DFT results

| Crystal | Symmetry | Method | V/N [Å³/atom] |
|---|---|---|---|
| LiBa4B3N6 | Im-3m, cubic | PBEsol | 16.8 |
| Ta2CSeTe | P3m1, trigonal | r2SCAN+D3(BJ) | 18.3 |